Calculated properties

[MACE-MPA-0 (machine-learned potential)] tetragonal Cd2 Hg1 Mg1 Te4 (#111), P = 3 GPa: frequency of the lowest Γ-point optical mode (negative values denote imaginary frequencies) = 11.91 cm^-1
[r2SCAN] orthorhombic Nb1 Pd1 W1 Zr1 (#71), [010] axis strained uniaxially by +2%: cell volume per atom = 17.5 Å3/atom
[PET-OMat-S (machine-learned potential)] orthorhombic Ca1 Ni1 Zn1 (#74): formation energy from the elements = -0.23 eV/atom
[r²SCAN+SOC] orthorhombic Ga1 Li2 (#63), [010] axis strained uniaxially by +1%: calculated band gap = 0.00 eV
[PET-MAD-S 1.6+D3(BJ) (machine-learned potential)] tetragonal At1 H2 Na3 (#139), -2% (001) biaxial strain: E_strain = 2.675 meV atom⁻¹, mean in-plane normal stress in the tension-positive convention = -1.102 GPa
[RS-DDH] tetragonal Be1 Cd1 Se2 (#122): calculated band gap = 2.90 eV
[r2SCAN] monoclinic Hg1 Mg3 S3 Se1 (#8) (remark: without LO-TO splitting): highest-frequency Γ mode without LO–TO splitting = 344 cm^-1
[HSE06] hexagonal Fe1 In1 (#191): frequency of the lowest Γ-point optical mode (negative values denote imaginary frequencies) = 29.26 cm^-1
[PBEsol] Mg2CdZnSeS3 (Cm): formation energy from the elements = -1.02 eV/atom
[rVV10] CTe2 (Pa-3), at 6 GPa: cell volume per atom = 26.7 Å3/atom
[PET-OMAD-S (machine-learned potential)] hexagonal C2 Ga1 V4 Zn1 (#187): frequency of the lowest Γ-point optical mode (negative values denote imaginary frequencies) = 95.38 cm^-1
[r2SCAN] CaHOAt (C2/m): direction-averaged hole mass m_h (harmonic mean) = 0.727 m_e